Simulation summary

| formula | symmetry | system | theory | remark | ²⁷Al isotropic hyperfine coupling constant [MHz] | axial part b of the aluminum-27 hyperfine interaction (A∥ = A_iso + 2b) [MHz] |
|---|---|---|---|---|---|---|
| aluminum nitride (AlN) | - | Be_Al–Sc_Al, charge +1, spin 1, about C1 symmetry, nucleus: Al with 4 N at 1.87 to 1.89 Å, 1.89 Å from the atom with the most spin | DD-PBE0 on HSE06 geometries | the isotropic part lacks core polarization | -13.6 | 0.54 |
| alpha-Al2O3 | R-3c | C on Al's site next to Ca on Al's site, charge -3, spin 1/2, about C1 symmetry, nucleus: Al with 3 O at 1.77 to 1.86 Å and 1 C at 2.04 Å, 2.04 Å from the atom with the most spin | hybrid DFT (HSE06) | the isotropic part lacks core polarization | 23.2 | 3.74 |